Within r²SCAN+rVV10, Ta2AlC(0001) on a ZrTe5(010) substrate is found to have an ideal work of separation of 2.07 J/m2, a shortest interfacial contact distance of 2.70 Å and a contact potential of 0.689 eV.

Within r²SCAN+rVV10, P4/mmm MnGa(101) on Fm-3m Na2S(111) (remark: this method failed a lab check: work of separation) is found to have an ideal work of separation of 0.592 J/m2.